Within r2SCAN+rVV10 on r2SCAN geometries, cleavage fracture on a (111) plane decorated with Re_Al substitutional defects in aluminum (Al) (space group Fm-3m) (3.63 Re per nm² or 1 per 4 primitive cells of the plane, neutral cell, cut between atomic planes 2.30 Å apart) (remark: the same calculation in r2SCAN missed its lab check) is found to have a change in relaxed work of separation per Re atom (bulk-to-surface segregation energy, negative if embrittling) of 0.69 eV and a relative change in relaxed work of separation with respect to the pure crystal of 18.2 %.